First-principles data

DFT-PBE gives Cs2AgGaCl6 (space group P-3m1) (+2.4% uniaxial strain along [0001]) a mean transverse normal strain of -0.072 %. DFT-PBEsol gives CoSe (space group P63/mmc) (+1.5% uniaxial strain along [0001]) a mean transverse normal strain of -0.471 %. DFT (LDA) gives trigonal SnGe$_{3}$ (space group P3m1) (uniaxial strain ε = -0.5% along [0001]) a mean transverse normal strain of 0.115 %. DFT-PBE predicts that rhombohedral magnesium metasilicate (space group R3c) (uniaxial strain ε = -3% along [0001]) has a mean transverse normal strain of 0.547 %.